Calculated properties

formula; system; theory; remark; lowest removal energy found among the sites, with any ligands supplied by the surface [eV]
fluorinated monoclinic HfO2(001) carrying 7.6 μ-F per nm², after 5.7 HF per nm² have adsorbed; removal of one surface atom as H2O(g), 1.05 nm² cell; RPBE//r2SCAN+rVV10; "not checked against measurements; a rebuilt layer, which a real surface needn't reach; an upper bound; the starting surface has a lower form"; 0.15
(0001) face of hexagonal La2O3, initially bare, after each of 3.3 O per nm² is replaced by 2 F; removal of one surface atom as LaF3(g), 1.20 nm² cell; HSE06//r2SCAN+rVV10; "not checked against measurements; a rebuilt layer, which a real surface needn't reach; an upper bound"; 6.68